1. O vacancy near the interface of a-HfO$_2$ on ML WSe$_2$, d = 3.2 Å from interface 1 into a-HfO$_2$, local coordination 3 × Hf: r2SCAN+rVV10 (remark: one site in one model; shallow levels aren't counted; a nearby site is lower; a lower state of another sort isn't counted; the defect moves or rebonds away from this site; a lower structure may be missing) stable charge q (E$_F$ at the ML WSe$_2$ VBM) 2 e, stable charge state with the Fermi level at the conduction band minimum of monolayer WSe$_2$ 1 e